DFT results

With rev-vdW-DF2, we obtain for AlF3 at Al-terminated ZrAl3(110) (D0₂₃ phase) (remark: this method missed its lab check on binding energies) a Gibbs adsorption energy within the harmonic approximation at 200 °C and 10 Pa of -1.02 eV, a Gibbs adsorption energy within the harmonic approximation at 300 °C and 10 Pa of -0.77 eV and a Gibbs adsorption energy within the harmonic approximation at 400 °C and 10 Pa of -0.52 eV.
Calculations on the reaction Zn-O + H2 → Zn-H + H-O of one molecule with one Zn-O bond in amorphous Zn2SiO4 (lowest found in a search over such bonds) with r2SCAN+rVV10 (remark: this method missed its lab check on reaction energies; a learned potential made the glass; the search is unsure in glasses with a metal; reducing the cations instead may be far more favourable) yield a reaction energy ΔE referenced to the isolated molecule and the bare glass, negative if favorable of -0.67 eV.
With HISS, we obtain for the SiO2/4H-SiC(1-100) interface with one nearby C atom replaced by Si (1.9 Å inside the 4H-SiC as measured from interface 1, site with 4 bonds to Si) (remark: one site in one model; the same calculation in HSE06 missed its lab check) a +1/0 CTL referenced to the 4H-SiC VBM of 0.43 eV.
Calculations on a 2-atom Ti nanocluster on a bare rutile TiO2(110) support with r2SCAN+rVV10 (remark: depends on the slab's thickness; this method missed its lab check; reactions weren't searched for, so a lower one may exist) yield an energy difference E(surface bonds broken) − E(lowest intact form) of -1.63 eV.